First-principles data

[vdW-DF2] TaBSe (R-3m): electronic DOS in a window of about ±0.2 eV centered on the Fermi energy = 0.190 states/eV per atom